Computed values

| compound | system | method | remark | initial-state Al 2p BE shift vs. pristine bulk (one atom, 1.3 Å from defect center) [eV] | initial-state Al 2p BE shift vs. pristine bulk (one atom, 1.4 Å from defect center) [eV] | initial-state Al 2p BE shift vs. pristine bulk (one atom, 2.6 Å from defect center) [eV] | initial-state Al 2p BE shift vs. pristine bulk (one atom, 2.9 Å from defect center) [eV] | initial-state Al 2p BE shift vs. pristine bulk (one atom, 3.1 Å from defect center) [eV] | initial-state Al 2p BE shift vs. pristine bulk (one atom, 3.3 Å from defect center) [eV] |
|---|---|---|---|---|---|---|---|---|---|
| corundum (Al2O3) | (F_O + V_O) complex, charge -1 | r2SCAN meta-GGA | such values missed their lab check, which had only other elements | -1.89 | -1.66 | -0.30 | -0.34 | -0.33 | -1.34 |